Simulation summary

r2SCAN run on Mg at the fcc Ir Σ9 (114)[1-10] symmetric tilt GB, most open Ir substitutional site, solute coverage 1/1.25 nm⁻² (remark: this method missed its lab check) finished: solute segregation energy, referenced to a substitutional site in bulk Ir (negative values favour segregation) = -0.73 eV